Si(001)-(2×1) with all other surface sites capped by H, reaction C(CH3)3* → H* + CH2C(CH3)2(g) (β-hydride elimination; the group's β H atom goes to the Si atom that bore the alkyl) at the two atoms of one dimer (Si-C(CH3)3 and Si-H), 2.36 nm² cell by rev-vdW-DF2//r2SCAN+rVV10 (remark: not checked against measurements) -> ΔE_rxn (separated products) 1.26 eV
the reaction SiCl3CH2CHCH2* → CH2CHCH2* + SiCl3* on Si-terminated IrSi(011) (axes b < a < c) by RPBE//rev-vdW-DF2 (remark: not checked against measurements) -> ΔE_rxn (species adsorbed separately) -0.80 eV
Si₀.₅Ge₀.₅(100)-(2×1) with the dangling bond of each dimer atom saturated by one H, reaction Ru(tmm)(CO)3 → Ru(tmm)(CO)2* + CO (Ru(tmm)(CO)3 = tricarbonyl(trimethylenemethane)ruthenium), 1.22 nm² cell by ωB97M-V//r2SCAN+rVV10 (remark: not checked against measurements; one random arrangement of the alloy) -> E(adsorbed products) − E(separated reactants) 0.06 eV, reaction energy including product desorption, relative to the separated reactants 0.24 eV, desorption energy E_des of the gas-phase product 0.18 eV
β-Si₃N₄(0001) substrate with reactive-site densities of 6.0 NH₂/nm² and 6.0 NH/nm², reaction Hf-N-H* + TaCl5 → Hf-N-TaCl4* + HCl (next cycle's ligand exchange; following N-H* + HfCl4 → N-HfCl3* + HCl and then N-HfCl3* + NH3 → N-HfCl2(NH2)* + HCl and then N-HfCl2(NH2)* + NH3 → N-HfCl(NH2)2* + HCl and then N-HfCl(NH2)2* + NH3 → N-Hf(NH2)3* + HCl; the grafted Hf is bonded to one N and two NH2 of the surface), 1.50 nm² cell by ωB97M-V//r2SCAN+rVV10 (remark: not checked against measurements) -> E_rxn (separated products vs. separated reactants) -1.11 eV, ΔE_rxn from the separated reactants to the separated products, at the most favourable site found -1.64 eV, pre-desorption reaction energy, from separated reactants to adsorbed products -2.77 eV, desorption energy E_des (gaseous product) 1.66 eV